When Al₂GeO₆Zn (I4/m, #87) is calculated with PBEsol, the me* is 0.29 m₀.
We ran LDA on tetragonal perovskite lead titanium oxide (under 4 GPa) (remark: doubtful) and found that its me* is 0.70 m₀.
When CaCo₂O₄ (Fd3̄m, #227) is calculated with TASK, the me* is 1.79 m₀.
When AlInP₂ (R3m, #160) (under biaxial strain of -1% in the (0001) plane) is calculated with vdW-DF-cx, the me* is 0.36 m₀.
We ran PBEsol on CdSe₂Zn (P6₃mc, #186) and found that its me* is 0.07 m₀.
We ran PBEsol on CdTe₂Zn (R3m, #160) (under biaxial strain of +2% in the (0001) plane) and found that its me* is 0.06 m₀.
When TiO2 (anatase, I41/amd) is measured, the electron mass is 1 m_e (smallest effective mass, slightly oxygen-deficient). When titania-II is calculated with r2SCAN (remark: doubtful), the me* is 2.01 m₀.
We ran r2SCAN+rVV10 on PtS₄Ti (C2/m, #12) (lattice parameters set to ZrPtS₄ values) and found that its me* is 0.52 m₀.
In the lab, SiO2 (amorphous) shows an electron mass of 0.5 m_e (film, tunnelling effective mass, thermally grown thin oxide, Fowler-Nordheim tunnelling). We ran PBEsol on silicon dioxide (P6₃22, #182) (under biaxial strain of -1.2% in the (0001) plane) and found that its me* is 0.56 m₀.
When Mg2HfSnO6 (I4/m) is calculated with PBE, the me* is 0.30 m₀.
We ran revPBE+D3(BJ) on GeO₄Si (P2₁, #4) (+1.6% equibiaxial strain in (001), other strain components zero) and found that its me* is 0.67 m₀.
We ran PBEsol on Sr2OBr2 (Cmmm) and found that its me* is 0.41 m₀.
We ran PBE on Al₂BiO₆Sc (R32, #155) and found that its me* is 0.47 m₀.
When AlInSb₂ (P3m1, #156) (uniaxial [112̄0] strain of +1%) is calculated with PBEsol+D3(BJ) (remark: doubtful: the gap is so narrow that the bands may be inverted), the me* is 0.03 m₀.
We ran r2SCAN on HgGa2S4 (Aem2) and found that its me* is 0.21 m₀.
We ran PBE on AlGaO₃ (R3m, #160) and found that its me* is 0.28 m₀.
When a two-dimensional crystal of stannic oxide is calculated with vdW-DF2, the me* is 0.35 m₀.
When AsGa₃PSb (Imm2, #44) is calculated with GLLB-SC, the me* is 0.06 m₀.
We ran LDA on CaO₆SrZr₂ (P4/mmm, #123) and found that its me* is 0.49 m₀.
We ran rev-vdW-DF2 on BiF5 (P63/mmc) and found that its me* is 0.69 m₀.
We ran rev-vdW-DF2 on Ga₃InSe₄ (P3m1, #156) and found that its me* is 0.08 m₀.
When PbGeTi2O6 (I4mm) (-3% biaxial strain in the (001) plane) is calculated with MS2 (remark: doubtful), the me* is 1.42 m₀.
When Ge₃Se₄Sn (Pm, #6) is calculated with LAK, the me* is 0.24 m₀.
We ran PBE on MgO₆Si₂Zn (Pmc2₁, #26) and found that its me* is 0.35 m₀.
When GeSi2O6 (C2) is calculated with PBEsol, the me* is 0.54 m₀.
When BiO₆SbSr (P312, #149) (under 15 GPa) is calculated with PBEsol, the me* is 0.41 m₀.
As measured, Si3N4 (amorphous) has an electron mass of 0.5 m_e (film, approximate value). When α-trisilicon tetranitride (under biaxial strain of +1% in the (0001) plane) is calculated with GFN1-xTB (tight binding), the me* is 0.81 m₀.
When Br₄GeSn (P4/nmm, #129) is calculated with LDA, the me* is 0.32 m₀.
When AlGa₃O₆ (R3, #146) (+2% equibiaxial strain in (0001), other strain components zero) is calculated with LDA, the me* is 0.26 m₀.
When Al₃InN₄ (P3m1, #156) is calculated with PBE, the me* is 0.25 m₀.
We ran PBEsol on Br₄CsCuRb (I4̄m2, #119) (remark: doubtful: the gap is so narrow that the bands may be inverted) and found that its me* is 0.94 m₀.
When O₉Ta₂Te₂ (Fdd2, #43) (lattice parameters set to Te₂V₂O₉ values) is calculated with r2SCAN, the me* is 0.74 m₀.